HSE06 hybrid DFT predicts that Ga₃SiCN₃ (No. 6) has a calculated energy gap of 3.9 eV.

HSE06 hybrid DFT predicts that Sr₃Ir₂O₉ (No. 167) has a calculated energy gap of 2.2 eV.

HSE06 hybrid DFT predicts that KLi₃TiO₄ (No. 2) has a calculated energy gap of 6.5 eV.

HSE06 hybrid DFT gives TlMgVCl₆ (No. 15) a calculated energy gap of 2.6 eV.